Calculated properties

Zr3N (P6322) by DFT-r2SCAN => shear modulus μ 65 GPa, elastic modulus (E) 170 GPa
SrN2 (I4/mmm) by DFT-r2SCAN => shear modulus μ 38 GPa, elastic modulus (E) 97 GPa
hexagonal InGaO3 by DFT-r2SCAN => shear modulus μ 83 GPa, elastic modulus (E) 219 GPa
BaCoTeO6 (P312) by r2SCAN+U => shear modulus μ 46 GPa, elastic modulus (E) 120 GPa